Computed values

We ran r2SCAN+rVV10 on rev-vdW-DF2 geometries on an ordered monolayer of the phosphonic acid C4H11O3P (R-PO(OH)2 → RPO3* + H2, R = butyl) on bare TiN(100) (3.2 molecules per nm², 2 per cell) (remark: not checked against measurements) and found that its reaction energy per molecule (from the uncoated surface and the gas, negative if favourable) is -3.73 eV and its work function of the uncoated surface is 2.79 eV.
We ran RPBE//rev-vdW-DF2 on the reaction CCCC* → 2 C2* on Co/Si-terminated CoSi(100) and found that its activation barrier from the adsorbed reactant is 1.32 eV.
When the reaction in which Br2 in water oxidizes the gallium–arsenic bond of the GaAs model cluster Ga(OH)2(H2O)-AsH2 (with 3 extra water molecules treated explicitly, 1 mol L⁻¹ etchant, oxidation via a multistep mechanism) is calculated with r2SCAN-D4/SMD//B3LYP-D4 (remark: this method missed its lab check; no saddle was found, so a constrained structure stands in for it; includes the metal's uptake of water; the metal may hold too few waters), the Gibbs energy of the first transition state relative to the separated reactants (As-Br forms and Br-Br breaks, 25 °C) is 3.4 kJ/mol.
We ran r2SCAN+rVV10 on wurtzite-type AlN with calcium substituted on 16.7% and titanium on 16.7% of the cation sites (unstressed, one Al32Ca8Ti8N48 SQS, uniform polarity inversion across the flat-layer hexagonal state) and found that its mean travel of the anions relative to the cations is 1.139 Å and its effective charge of an anion over its travel is -3.04 e.
When gaseous MoCl2(NCMe) (name: (acetonitrile)dichloromolybdenum) is calculated with r2SCAN-D4//ωB97X-D3(BJ) (remark: the singlet is spin-contaminated, so the true gap is probably about twice this), the electronic energy of the singlet relative to the triplet is 0.25 eV.
We ran RPBE on the asymmetric Σ51 (1 -4 0)/(-10 -2 7) grain boundary (48.9°) in bcc Mo with an interstitial C atom (MLFF-screened site, rank 1 out of 123 counting from the most stable, areal solute concentration 0.81 atoms/nm²) (remark: not checked against measurements) and found that its segregation energy from its most stable site in bulk Mo (negative if bound) is -2.38 eV.
We ran rev-vdW-DF2 on diffusion of the Ni self-interstitial along the coincidence interface of Pnma NiSi(010) with two sheets of graphene (4:21 interface supercell, layers twisted by 12.6°, graphene lattice strained 2.4% and 1%) (remark: the same calculation in r2SCAN missed its lab check; an idealized interface; a path might leave an antisite behind) and found that its migration barrier (along [100]) is 0.85 eV, its migration barrier (along [00-1]) is 0.85 eV, its migration barrier in the easiest direction minus the bulk's is -1.14 eV and its migration barrier in the easiest direction minus the bulk's, plus the segregation energy is -2.27 eV.
When B on Si's site in Si2N2O [Cmc21] (in its lowest form at each charge) is calculated with DD-r2SCAN (remark: not checked against measurements), the transition level above valence band (+1/0) is 1.17 eV, the pressure coefficient of the transition level's height above the valence band (+1/0) is 12 meV/GPa and the pressure coefficient of the transition level's depth below the conduction band (+1/0) is 51 meV/GPa.